First-principles data

Crystal  System  Theory  Remark  Initial-state contribution to the O 1s binding energy shift from the average over O atoms in the defect-free film [eV]  Initial-state chemical shift of the O 1s XPS binding energy from the same atom's defect-free value [eV]
low-density a-InGaZnO<sub>4</sub> (ρ = 4.75 g/cm³)  O atom (of a hydroxyl; neighbours Ga at 2.07 Å (which has 5 O), Zn at 2.15 Å (4 O), In at 2.46 Å (5 O); H at 0.970 Å; 0.97 Å from the defect) at interstitial H (charge -1; as a hydroxyl; nearest metals Ga at 2.4 Å, Zn at 2.6 Å, In at 2.8 Å, Zn at 3.3 Å and Zn at 3.4 Å)  DFT-r2SCAN  not checked against measurements; a learned potential made the glass; metals trap two of the electrons, and in HSE06 such forms are almost never as stable as charge +1; includes a lasting rearrangement of the glass; without the cell's charged background, about 0.2 eV higher per unit of positive charge; with the core hole its sign may differ  0.80  1.46